First-principles data

We ran r2SCAN+rVV10 on orthorhombic YScO$_{3}$ (Ibca, no. 73) and found that its atomic volume is 13 Å^3/atom.

We ran DFT (r2SCAN) on tetragonal MoRu$_{2}$Cu (P4/mmm, no. 123) and found that its net magnetization is 0.2 μB per atom.

We ran r2SCAN+rVV10 on trigonal Pb$_{3}$Yb$_{2}$SnTe$_{6}$ (P3m1, no. 156) and found that its shear modulus is 26 GPa and its modulus of elasticity is 66 GPa.

We ran DFT (r2SCAN) on a (110)-oriented surface of cubic InGe$_{14}$As (F$\bar{4}$3m, no. 216) and found that its surface energy σ is 0.9 J m⁻².

We ran DFT (r2SCAN) on monoclinic AgZnAlO$_{3}$ (Cm, no. 8) and found that its mass density is 6.00 g/cc, its formation energy with respect to competing phases is 63 meV atom⁻¹ and its crystal binding energy relative to isolated atoms is 4.68 eV atom⁻¹.

We ran hybrid DFT (HSE06) on Cs2KOsO6 (Fmm2) and found that its calculated smallest direct band-gap energy E$_{g}$,dir is 2.77 eV.

When a (121)-oriented surface of orthorhombic MoMn$_{2}$C (Pnma, no. 62) is calculated with DFT (r2SCAN), the work function φ is 4.2 eV.

When triclinic Zn$_{4}$MnFe$_{3}$O$_{8}$ (P1, no. 1) is calculated with r2SCAN+U (remark: the magnetic order is undecided), the largest site-resolved magnetic moment is 3.98 μ_B, the μ$_{0M}$ is 0.00 T and the energy of the lowest non-ferromagnetic order relative to the ferromagnetic state is -92 meV per magnetic atom.